| compound | theory | remark | result |
|---|---|---|---|
| cubic NaCl (100) on top of hexagonal MoS₂ (0001) | r2SCAN+rVV10 | - | interfacial work of separation 0.246 J/m2; d_min (film–substrate) 3.56 Å; interface dipole Δ 0.0838 eV |
| hexagonal Re (0001) on top of cubic ZrN (100) | r2SCAN+rVV10 | - | interfacial work of separation 3.05 J/m2; d_min (film–substrate) 2.16 Å; contact potential difference (CPD) 3.04 eV |
| trigonal Ti₂O (01-11) on top of hexagonal InN (10-10) | r2SCAN+rVV10 | this method failed a lab check: work of separation | interfacial work of separation 3.22 J/m2 |
| cubic TiRe (110) on top of tetragonal ZrO₂ (100) | r2SCAN+rVV10 | this method failed a lab check: work of separation | interfacial work of separation 2.16 J/m2 |
| orthorhombic LaOS (201) on top of tetragonal Ba₂CaWO₆ (001) | r2SCAN+rVV10 | - | interfacial work of separation 1.15 J/m2; d_min (film–substrate) 1.87 Å; interface dipole Δ 0.819 eV |
| cubic InTe (111) on top of cubic GaP (110) | r2SCAN+rVV10 | this method failed a lab check: work of separation | interfacial work of separation 0.792 J/m2 |
| Cccm SrGa2Te4(010) on R-3m RbLaO2(0001) | r2SCAN+rVV10 | - | interfacial work of separation 1.19 J/m2; d_min (film–substrate) 2.44 Å; interface dipole Δ 3.11 eV |
| cubic Al (100) on top of cubic ScF₃ (100) | r2SCAN+rVV10 | this method failed a lab check: work of separation | interfacial work of separation 0.616 J/m2 |
| orthorhombic YGe (001) on top of orthorhombic NiGe (011) | r2SCAN+rVV10 | - | interfacial work of separation 2.12 J/m2; d_min (film–substrate) 2.40 Å; contact potential difference (CPD) -1.43 eV |
| Pm-3m Fe4N(100) on Pnma CaTiO3(010) | r2SCAN+rVV10 | this method failed a lab check: work of separation | interfacial work of separation 2.97 J/m2 |
| monoclinic CaAl₄O₇ (110) on top of monoclinic CaGa₄O₇ (110), lattice match 2 | r2SCAN+rVV10 | - | interfacial work of separation 3.05 J/m2; d_min (film–substrate) 1.74 Å; interface dipole Δ -0.185 eV |
| cubic NaCl (100) on top of cubic InAs (100) | r2SCAN+rVV10 | - | interfacial work of separation 0.255 J/m2; d_min (film–substrate) 2.98 Å; interface dipole Δ -0.448 eV |
| Fm-3m LiBr(100) on F-43m BeSe(100) | r2SCAN+rVV10 | - | interfacial work of separation 0.369 J/m2; d_min (film–substrate) 2.24 Å; interface dipole Δ -1.25 eV |
| cubic Au (111) on top of cubic GaP (111)B | r2SCAN+rVV10 | this method failed a lab check: work of separation | interfacial work of separation 1.69 J/m2 |
| Pnma Sb2S3(100) on P4/nmm LaSF(001) | r2SCAN+rVV10 | - | interfacial work of separation 0.257 J/m2; d_min (film–substrate) 3.00 Å; interface dipole Δ -0.448 eV |
| Pd(111) on ZrO2(001) (tetragonal zirconia structure) | r2SCAN+rVV10 | this method failed a lab check: a work of adhesion's change between two substrates | interfacial work of separation 1.22 J/m2; work of adhesion (lesser of the work of separation and twice the metal surface energy) 1.22 J/m2; contact angle 111 deg |
| cubic InAs (110) on top of cubic PbS (110), lattice match 3 | r2SCAN+rVV10 | - | interfacial work of separation 0.952 J/m2; d_min (film–substrate) 2.57 Å; interface dipole Δ 0.641 eV |
| TiO₂ (101) (I4₁/amd) on top of orthorhombic Ta₃N₅ (001) | r2SCAN+rVV10 | - | interfacial work of separation 2.16 J/m2; d_min (film–substrate) 1.91 Å; interface dipole Δ 1.63 eV |
| cubic Li₃Sb (100) on top of orthorhombic Ca₂Ge (100), lattice match 2 | r2SCAN+rVV10 | - | interfacial work of separation 1.12 J/m2; d_min (film–substrate) 2.52 Å; interface dipole Δ 1.13 eV |
| trigonal Er₂O₂Se (0001) on top of orthorhombic Ag₂O₃ (010) | r2SCAN+rVV10 | - | interfacial work of separation 1.87 J/m2; d_min (film–substrate) 2.08 Å; interface dipole Δ -1.63 eV |
| Fm-3m ThN(111) on I41/amd Mo2N(001), fit 3 | r2SCAN+rVV10 | - | interfacial work of separation 3.42 J/m2; d_min (film–substrate) 2.53 Å; contact potential difference (CPD) -0.0626 eV |
| cubic BaZrO₃ (110) on top of cubic Y₂Ti₂O₇ (110) | r2SCAN+rVV10 | - | interfacial work of separation 1.45 J/m2; d_min (film–substrate) 1.80 Å; interface dipole Δ 0.465 eV |
| cubic Ba₃SnO (100) on top of cubic TiW (111) [bcc (111)], lattice match 3 | r2SCAN+rVV10 | - | interfacial work of separation 1.90 J/m2; d_min (film–substrate) 1.93 Å; contact potential difference (CPD) -0.623 eV |
| cubic BaF₂ (111) on top of orthorhombic YCuS₂ (001), lattice match 2 | r2SCAN+rVV10 | - | interfacial work of separation 0.325 J/m2; d_min (film–substrate) 2.05 Å; interface dipole Δ -0.568 eV |
| hexagonal Li₃P (0001) on top of hexagonal SrCuAs (0001) | r2SCAN+rVV10 | - | interfacial work of separation 1.34 J/m2; d_min (film–substrate) 2.41 Å; interface dipole Δ 0.127 eV |
| SiO₂ (001) (I-42d) on top of monoclinic HfZrO₄ (001) [ferroelectric hafnia (100)], lattice match 2 | r2SCAN+rVV10 | - | interfacial work of separation 3.18 J/m2; d_min (film–substrate) 1.64 Å; interface dipole Δ 0.747 eV |
| trigonal HfS₂ (0001) on top of rhombohedral Al₂O₃ (0001) | r2SCAN+rVV10 | - | interfacial work of separation 0.442 J/m2; d_min (film–substrate) 2.63 Å; interface dipole Δ -0.290 eV |
| hexagonal Zr (0001) on top of hexagonal AlN (0001)B, lattice match 4 | r2SCAN+rVV10 | this method failed a lab check: work of separation | interfacial work of separation 4.58 J/m2 |
| orthorhombic PtF₄ (100) on top of trigonal Ba₃MgNb₂O₉ (0001) | r2SCAN+rVV10 | - | interfacial work of separation 1.26 J/m2; d_min (film–substrate) 2.04 Å; interface dipole Δ 5.60 eV |
| bilayer ZrTe2 | r2SCAN+rVV10 | this method failed a lab check: work of separation | work of adhesion 0.328 J/m2 |
| R-3m Y2C(0001) on Fm-3m Pb(111) | r2SCAN+rVV10 | - | interfacial work of separation 2.01 J/m2; d_min (film–substrate) 3.36 Å; contact potential difference (CPD) 0.441 eV |
| tetragonal HfSiO₄ (101) on top of cubic GaN (110) | r2SCAN+rVV10 | - | interfacial work of separation 1.70 J/m2; d_min (film–substrate) 2.17 Å; interface dipole Δ -1.45 eV |